Crystal; Case; Method; Remark; Ionisation energy [eV]
BiSb3S6; sheet; HSE06@PBE; doubtful; 6.38
InOCl; two-dimensional (2D) nanosheet, +1.2% biaxial strain in its plane; optB88-vdW; -; 7.95
ordered Hf0.5Zr0.5Se2; two-dimensional (2D) nanosheet; PBEsol; -; 5.52
ordered Sn0.5Ge0.5Se0.5Te0.5; two-dimensional (2D) nanosheet; LDA; doubtful; 5.11